{"formula": "an O vacancy near the interface of amorphous HfO2 on amorphous SiO2", "case": "2.0 Å into the amorphous HfO2 from interface 1", "xc": "HISS", "remark": "one site in one model; the glass itself may hold the carrier; the same calculation in HSE06 missed its lab check", "-1/-2 CTL referenced to the VBM of amorphous HfO2 [eV]": 5.54}